Calculations on Au1 K5 O2 Pt1 in P4/mmm with r2SCAN+rVV10 (remark: doubtful: it includes the strain energy of another functional's geometry) yield a formation energy of -0.84 eV per atom. Calculations on a germanium-for-silicon substitution (GeSi) in HP-clinoenstatite magnesium metasilicate (1 in 12) with PET-OMat-S (machine-learned potential) yield a ΔE_sub of 3.38 eV. With PET-OMat-S (machine-learned potential), we obtain for Co1 Cu5 Ni2 in R3m a G_VRH of 64.99 GPa, a polycrystalline Young's modulus (Hill) of 172.1 GPa, an elastic stiffness coefficient c11 of 280.5 GPa, an elastic stiffness coefficient c12 of 119.0 GPa, an elastic stiffness coefficient c13 of 95.30 GPa and an elastic stiffness coefficient c33 of 288.3 GPa. Calculations on a neutral vacancy on the gallium sublattice (VGa) (site 4 of 5) in Al2 Ga5 Sb7 in R3m (42-atom cell) with r2SCAN+rVV10 (remark: doubtful) yield a total spin moment ms of the cell of 1 μ_B.